First-principles data

one NH3 molecule on free-standing monolayer h-BN with a 16-atom hole (four rings, fused as in pyrene) whose 10 rim atoms each carry one H, the relaxed defect's two sides differ, and one is called the upper by rev-vdW-DF2 on r²SCAN+rVV10 geometries (remark: r2SCAN+rVV10 missed its lab check on the few such cases measured; partly strain, at r2SCAN+rVV10's lattice constant) => barrier to pass through the sheet from its deepest physisorption well 0.038 eV